First-principles data

[r2SCAN+rVV10] bare Ir(111), surface Ir atom (bonded to 9 Ir, and to N of the adsorbate; 0.2 Å above the adsorbate-free surface's top heavy atom; one of 2 alike) beside intact adsorbed Hf(NMe2)4, coverage 0.98 per nm²: shortest Ir-Ir bond distance = 2.73 Å, upper end of the Ir–Ir bond-length range = 2.79 Å, distance from surface Ir to the bonded N atom of the adsorbate = 2.12 Å